First-principles data

According to r²SCAN+rVV10, wurtzite-type AlN with calcium substituted on 8.33% and hafnium on 8.33% of the cation sites ((0001) layer biaxially strained by -3%, one Al40Ca4Hf4N48 quasirandom cell, no configurational averaging) (remark: this method missed its lab check) has an electromechanical coupling factor kt² of 3.3 %.
According to PBEsol (partly with r²SCAN force constants) + T-matrix and Boltzmann transport, Mo on Sn's site in rutile SnO2 in P42/mnm (charge +2, no free-carrier scattering, 1e20 defects/cm³) (remark: the same calculation in r2SCAN missed its lab check on dopants that give free carriers; the defect's scattering is probably a little low; the change in the bonds probably reaches beyond the atoms calculated) has an in-plane (⊥ c) lattice thermal conductivity at 300 K of 24.0 W/(m K) and a lattice thermal conductivity along the c axis at 300 K of 34.3 W/(m K).